Simulation summary

At the r²SCAN on HSE06 geometries level, the Sr–Nb complex (Sr_Hf–Nb_Hf) in m-HfO₂ (charge 0, spin 1/2, about C1 symmetry, nucleus: Hf with 7 O at 2.02 to 2.46 Å, 2.03 Å from the atom with the most spin) (remark: this charge is never the stable one) shows a net spin within the atom's Voronoi cell of -0.014 electrons.
According to DD-PBE0 on HSE06 geometries, a Mo interstitial defect (Moᵢ) in 4H-SiC (P6₃mc, hexagonal) (4H polytype, charge +1, spin 1/2, about C3v symmetry, nucleus: Si with 4 C at 1.86 to 1.89 Å, 4.91 Å from the atom with the most spin, mean of 3 alike) has a net spin within the atom's Voronoi cell of 0.002 electrons.
At the r²SCAN on HSE06 geometries level, the Ta–La complex (Ta_Zr–La_Zr) in baddeleyite (ZrO₂) (charge -1, spin 1/2, about C1 symmetry, nucleus: Zr with 7 O at 2.05 to 2.27 Å, 3.41 Å from the atom with the most spin) shows a net spin within the atom's Voronoi cell of 0.016 electrons.
At the r²SCAN on HSE06 geometries level, Al on Zr's site next to Si on Hf's site in HfZrO4 (Pc) (polar orthorhombic phase, Hf and Zr in alternate (001) planes, charge 0, spin 1/2, about C1 symmetry, nucleus: Hf with 7 O at 2.00 to 2.74 Å, 2.74 Å from the atom with the most spin) (remark: a lower, rearranged state exists) shows a net spin within the atom's Voronoi cell of -0.003 electrons.
At the PBEsol on HSE06 geometries level, the O–Al complex (Oᵢ–Al_Y) in cubic Y₂O₃ (charge +1, spin 1/2, on the Y site with 6 O at a mean 2.28 Å, about C1 symmetry, nucleus: Y with 7 O at 2.23 to 2.51 Å, 2.25 Å from the atom with the most spin) (remark: this charge is never the stable one) shows a net spin within the atom's Voronoi cell of -0.009 electrons.
At the PBEsol on HSE06 geometries level, the H–O complex (Hᵢ–O_P) in zinc blende InP (F4̄3m, cubic) (charge +1, spin 1/2, about C3v symmetry, nucleus: In with 4 P at 2.55 to 2.56 Å, 6.19 Å from the atom with the most spin, mean of 3 alike) (remark: this charge is never the stable one) shows a net spin within the atom's Voronoi cell of 0.014 electrons.
At the HSE06 level, a Hg atom occupying a Ga lattice site (Hg_Ga) in wurtzite GaN (charge 0, spin 1/2, about Cs symmetry, nucleus: Hg with 4 N at 2.17 to 2.32 Å, part of the defect, 2.32 Å from the atom with the most spin) shows a net spin within the atom's Voronoi cell of 0.077 electrons, a l = 0 projected spin population in the atom's PAW sphere of -0.018 electrons, a p-orbital spin population in the atom's PAW sphere of 0.025 electrons and a d-projected spin magnetization within the atom's PAW sphere of 0.067 electrons.
At the DD-PBE0 on HSE06 geometries level, a Pd atom occupying an Al lattice site (Pd_Al) in alpha-Al₂O₃ (charge -1, spin 1, about C3 symmetry, nucleus: Pd with 6 O at 2.07 to 2.18 Å, part of the defect and with the most spin) shows a net spin within the atom's Voronoi cell of 1.425 electrons.
According to HSE06, Pd on Sn's site in rutile SnO2 (P42/mnm) (charge -1, spin 1/2, about C2h symmetry, nucleus: Sn with 6 O at 2.00 to 2.08 Å, 3.19 Å from the atom with the most spin, mean of 2 alike) has a net spin within the atom's Voronoi cell of 0.002 electrons, a l = 0 projected spin population in the atom's PAW sphere of -0.002 electrons and a p-orbital spin population in the atom's PAW sphere of 0.002 electrons.
According to HSE06, the vacancy–Sn complex (V_Ga–Sn_Ga) in zinc blende GaAs (F4̄3m, cubic) (charge -1, spin 1/2, about C1 symmetry, nucleus: As with 4 Ga at 2.45 to 2.48 Å, 4.07 Å from the atom with the most spin, the lower in isotropic coupling's size of 2 such) (remark: probably depends on the cell's size; sensitive to the k-mesh) has a net spin within the atom's Voronoi cell of 0.038 electrons, a l = 0 projected spin population in the atom's PAW sphere of 0.001 electrons and a p-orbital spin population in the atom's PAW sphere of 0.022 electrons.
At the DD-PBE0 on HSE06 geometries level, the Se–As complex (Se_Si–As_Si) in diamond cubic Si (Fd3̄m, cubic) (charge 0, spin 1/2, about C3v symmetry, nucleus: Se with 3 Si at 2.41 Å, part of the defect, 2.41 Å from the atom with the most spin) (remark: probably depends on the cell's size) shows a net spin within the atom's Voronoi cell of 0.026 electrons.
According to PBEsol on HSE06 geometries, the H–La complex (Hᵢ–La_Hf) in zircon-type HfSiO₄ (charge -1, spin 1/2, about C1 symmetry, nucleus: Hf with 8 O at 2.10 to 2.40 Å, 4.07 Å from the atom with the most spin) (remark: this charge is never the stable one) has a net spin within the atom's Voronoi cell of 0.013 electrons.
At the PBEsol on HSE06 geometries level, the vacancy–F complex (V_O–F_O) in hexagonal La₂O₃ (P3̄m1, trigonal) (charge -2, spin 3/2, on the O site with 6 La at a mean 2.73 Å and the O site with 4 La at a mean 2.39 Å, about Cs symmetry, nucleus: La with 6 O at 2.40 to 3.05 Å, 3.76 Å from the atom with the most spin) (remark: the ground state is unsure) shows a net spin within the atom's Voronoi cell of 0.359 electrons.
According to r²SCAN on HSE06 geometries, the Si–Mg complex (Si_Al–Mg_Al) in wurtzite AlN (P6₃mc, hexagonal) (charge +1, spin 1/2, about C1 symmetry, nucleus: Al with 4 N at 1.86 to 1.91 Å, 1.9 Å from the atom with the most spin) has a net spin within the atom's Voronoi cell of -0.003 electrons.